First-principles data

compound & symmetry & case & method & result \\
\hline
SnCd₂S₃ & P3̄m1 & - & BEEF-vdW & elastic constant C33 94.39 GPa; elastic constant C44 28.29 GPa; Poisson's ratio (Hill average) 0.308; longitudinal speed of sound in a polycrystal 4.273 km/s; transverse speed of sound in a polycrystal 2.252 km/s; elastic Debye temperature 264.6 K \\
AlW₄Ti₅ & P4/mmm & - & r²SCAN & elastic constant C33 231.9 GPa; elastic constant C44 46.76 GPa; Poisson's ratio (Hill average) 0.371; longitudinal speed of sound in a polycrystal 4.796 km/s; transverse speed of sound in a polycrystal 2.171 km/s; elastic Debye temperature 289.5 K \\
SnSi₇ & P4̄m2 & - & GGA-PBEsol & elastic constant C33 138.4 GPa; elastic constant C44 63.64 GPa; Poisson's ratio (Hill average) 0.240; Vickers hardness (empirical estimate) 8.015 GPa; longitudinal speed of sound in a polycrystal 7.155 km/s; transverse speed of sound in a polycrystal 4.186 km/s \\
Ti4TaC5 & I4/m & - & r²SCAN & elastic constant C33 572.5 GPa; elastic constant C44 205.7 GPa; Poisson's ratio (Hill average) 0.199; longitudinal speed of sound in a polycrystal 8.981 km/s; transverse speed of sound in a polycrystal 5.507 km/s; elastic Debye temperature 830.6 K \\
ZrNa₂SeO₆ & R3̄ & - & GGA-PBEsol & elastic constant C33 247.1 GPa \\
Bi₂SnTi₆ & P6̄2m & on the lattice of Zr6SnBi2 & r²SCAN & elastic constant C33 64.22 GPa; elastic constant C44 18.11 GPa; Poisson's ratio (Hill average) 0.335; longitudinal speed of sound in a polycrystal 2.857 km/s; transverse speed of sound in a polycrystal 1.424 km/s; elastic Debye temperature 165.6 K \\
ScSb5Te9 & P3m1 & - & rVV10 & elastic constant C33 44.23 GPa; elastic constant C44 22.31 GPa; Poisson's ratio (Hill average) 0.259 \\
Co2PtAl3 & P4/mmm & - & rev-vdW-DF2 & elastic constant C33 243.6 GPa; elastic constant C44 104.5 GPa; Poisson's ratio (Hill average) 0.283; longitudinal speed of sound in a polycrystal 6.008 km/s; transverse speed of sound in a polycrystal 3.305 km/s; elastic Debye temperature 472.9 K \\
Ni₂CeMgP₂ & P3̄m1 & - & r²SCAN & elastic constant C33 87.42 GPa; elastic constant C44 56.05 GPa; Poisson's ratio (Hill average) 0.284; longitudinal speed of sound in a polycrystal 5.333 km/s; transverse speed of sound in a polycrystal 2.927 km/s; elastic Debye temperature 389.0 K \\
CuBaPTe₄ & I4̄ & - & r²SCAN & elastic constant C33 23.16 GPa; elastic constant C44 8.44 GPa; Poisson's ratio (Hill average) 0.350; longitudinal speed of sound in a polycrystal 2.683 km/s; elastic Debye temperature 129.7 K \\
Lu₃O₄I & P4/mmm & on the lattice of Lu3O4At & r²SCAN & elastic constant C33 58.84 GPa; elastic constant C44 6.31 GPa; Poisson's ratio (Hill average) 0.272 \\
SrMoTeO6 & P312 & on the lattice of SrMnTeO6 & r²SCAN & elastic constant C33 145.8 GPa; elastic constant C44 50.17 GPa; Poisson's ratio (Hill average) 0.393; longitudinal speed of sound in a polycrystal 5.739 km/s; transverse speed of sound in a polycrystal 2.411 km/s; elastic Debye temperature 341.4 K \\